anatase TiO2 (I41/amd) containing 4.6×10²⁰ cm⁻³ substitutional Ce on Ti sites (1.56% site fraction), r2SCAN cell size and shape kept as before doping, periodically spaced neutral dopants, local point group -42m
functional: r2SCAN meta-GGA
remark: not checked against measurements
mean nearest-neighbor distance of Ce: 2.163 Å
shortest nearest-neighbor distance of Ce: 2.123 Å
longest nearest-neighbor distance of Ce: 2.242 Å
displacement of Ce from the lattice site: 0.00 Å
mean nearest-neighbor distance of the replaced atom in the undoped host: 1.951 Å